First-principles data

AgMg2(PO4)2 (P-1)
functional: HSE06
computed direct gap E_g^dir: 2.33 eV

zinc indium phosphide Zn4InP5 (P2/m)
functional: r2SCAN+rVV10
computed direct gap E_g^dir: 0.15 eV

manganese chromium fluoride MnCrF7 (C222_1)
functional: r2SCAN+U+rVV10
computed direct gap E_g^dir: 2.15 eV

zinc beryllium oxide ZnBe3O4 (I-42m)
functional: HSE06
computed direct gap E_g^dir: 6.37 eV

yttrium indium nitride YInN2 (Pnma)
functional: r2SCAN
computed direct gap E_g^dir: 1.64 eV

bismuth aluminum oxide BiAlO4 (I4_1md)
functional: HSE06
computed direct gap E_g^dir: 1.36 eV

WMoO6 (P212121)
functional: HSE06
computed direct gap E_g^dir: 4.36 eV
mass per unit volume: 4.63 g cm⁻³
energy above the lowest-energy combination of other phases: 20 meV/atom

Cs2Mn2InAsF6 (C2221)
functional: r2SCANh
computed direct gap E_g^dir: 2.74 eV
mass per unit volume: 5.19 g cm⁻³
energy above the lowest-energy combination of other phases: 115 meV/atom